{"compound": "GaAs", "space_group": "P63mc", "system": "slip by 1/3[-1-123] on (11-22), between atomic planes 1.28 Å apart", "method": "HSE06 on r²SCAN geometries", "remark": "not checked against measurements", "unstable stacking fault energy γ_usf with in-plane relaxation also allowed [mJ/m²]": 1699}
{"compound": "intermetallic CuPd", "space_group": "Pm-3m, #221", "system": "slip along [001] on the (100) plane", "method": "LDA on r²SCAN geometries", "remark": "not checked against measurements", "γ_us (normal relaxation only) [mJ/m²]": 1454}